First-principles data

Fe4CoNi15 (P4/mmm); GGA-PBEsol; C13: 178.3 GPa; C33: 311.6 GPa; C44: 146.0 GPa; max. atomic spin moment m_s: 2.878 Bohr magnetons; Poisson's ratio (Voigt–Reuss–Hill average): 0.292
hexagonal Ge3 Y5 (P6_3/mcm), Pt dopant on a Ge site (PtGe), 1 in 12; LDA; average DOS within approximately ±0.4 eV of the Fermi level: 0.739 states/eV per atom